DFT results

We ran r²SCAN+rVV10 on a tungsten interstitial defect (W_i) in orthorhombic Sb2Se3 in Pnma (remark: this charge state isn't settled) and found that its d_NN(W–Se) at q = -4 is 2.58 angstrom.
We ran DD-RSH-CAM on a tungsten dopant on a zinc site (W_Zn) in ordered Mg0.125Zn0.875Se in F-43m (chemically ordered alloy, 4b site, 4 Se neighbors, mean bond length 2.47 Å) and found that its d_NN(W–Se) at q = +2 is 2.43 angstrom, its off-center distance of the W dopant, charge state +2 is 0.03 angstrom, its d_NN(W–Se) at q = +1 is 2.49 angstrom, its off-center distance of the W dopant, charge state +1 is 0.17 angstrom, its d_NN(W–Se) at q = 0 is 2.53 angstrom and its off-center distance of the W dopant, charge state 0 is 0.06 angstrom.